{"compound": "B1 Ga2 N2 P1(100) surface", "space_group": "Imm2", "system": "9.6 Å thick film", "method": "PBEsol+D3", "remark": "doubtful: it includes the strain energy of another functional's geometry", "surface energy σ [J/m^2]": 1.56}
{"compound": "Cr4 V5(110) surface", "space_group": "I4/mmm", "system": "6.1 Å thick film", "method": "PET-MAD-S 1.6 (machine-learned potential)", "surface energy σ [J/m^2]": 3.17}
{"compound": "perovskite YVO3(100) surface", "space_group": "Pnma", "system": "11.2 Å thick film", "method": "DFT (PBEsol)", "surface energy σ [J/m^2]": 1.45}
{"compound": "dihafnium selenide(0001) surface", "space_group": "P6_3/mmc", "system": "12.2 Å thick film", "method": "PET-OMat-S (machine-learned potential)", "surface energy σ [J/m^2]": 2.34}
{"compound": "Ge1 O1 Sc1(100) surface", "space_group": "P4/nmm", "system": "5.5 Å thick film", "method": "MACE-MPA-0 (machine-learned potential)", "surface energy σ [J/m^2]": 0.88}
{"compound": "C1 Hf2 N1 Zr2(100) surface", "space_group": "Cmmm", "system": "3.8 Å thick film", "method": "PET-OMat-S (machine-learned potential)", "surface energy σ [J/m^2]": 1.88}
{"compound": "Ca1 Cu2 O3(100) surface", "space_group": "Pmmn", "system": "6.1 Å thick film", "method": "SevenNet-0 (machine-learned potential)", "surface energy σ [J/m^2]": 0.59}
{"compound": "In3 La1 Sc2(101) surface", "space_group": "P4/mmm", "system": "10.3 Å thick film", "method": "DFT (PBEsol)", "surface energy σ [J/m^2]": 1.20}
{"compound": "Au4 Nb1(110) surface", "space_group": "I4/m", "system": "4.5 Å thick film", "method": "r2SCAN meta-GGA", "surface energy σ [J/m^2]": 1.20}
{"compound": "TiNi2Cu", "space_group": "P4/mmm", "system": "(110) surface, 10.7 Å film", "method": "MACE-MPA-0 (machine-learned potential)", "surface energy σ [J/m^2]": 1.67}
{"compound": "pyrite palladium pernitride(001) surface", "system": "7.3 Å thick film", "method": "HISS", "remark": "doubtful: it includes the strain energy of another functional's geometry", "surface energy σ [J/m^2]": -2.12}
{"compound": "Rh2 Sc1 Si2(100) surface", "space_group": "I4/mmm", "system": "5.9 Å thick film", "method": "DFT-LDA", "surface energy σ [J/m^2]": 2.43}